amorphous SiO2 with 4.1 F per nm², etch step (*O)3SiF + H2O(g) → (*O)2SiF(OH) + *OH (H2O breaking the Si-O back bond), at the Si that starts bonded to F at 1.56, O at 1.61, O at 1.62 and O at 1.64 Å, whose 1.62 Å bond breaks, 1.45 nm² cell by transition-state theory on RPBE//r2SCAN+rVV10 (remark: r2SCAN+rVV10 missed its lab check on barriers; one patch of a glass that a learned potential made; one site of one small amorphous model; the surface is metastable, as it has a lower form) => common logarithm of the rate in s⁻¹ per empty site for crossing the barrier from the gas at 1 Torr and 25 °C -18.7, common logarithm of the rate in s⁻¹ per empty site for crossing the barrier from the gas at 1 Torr and 250 °C -9.9, common logarithm of the rate in s⁻¹ per empty site for crossing the barrier from the gas at 1 Torr and 600 °C -5.1
(2×1) dimer reconstruction of silicon (100) bearing one chemisorbed hydrogen atom on each dimer atom, reaction Si-H* + GeBr4 → Si-GeBr3* + HBr (ligand exchange on a hydrogen-ended surface), periodic cell with a 1.18 nm² cross section by transition-state theory on HSE06-D3(BJ)//r2SCAN+rVV10 (remark: not checked against measurements) => log_10 r for barrier crossing from the gas phase (r in s⁻¹ per unoccupied site, p = 1 Torr, T = 100 °C) -10.8, log_10 r for barrier crossing from the gas phase (r in s⁻¹ per unoccupied site, p = 1 Torr, T = 200 °C) -8.2, log_10 r for barrier crossing from the gas phase (r in s⁻¹ per unoccupied site, p = 1 Torr, T = 300 °C) -6.4, log_10 r for barrier crossing from the gas phase (r in s⁻¹ per unoccupied site, p = 1 Torr, T = 400 °C) -5.2, log10 of the first-order rate constant in s⁻¹ for barrier crossing from the adsorbed state at 100 °C -6.3, log10 of the first-order rate constant in s⁻¹ for barrier crossing from the adsorbed state at 200 °C -2.1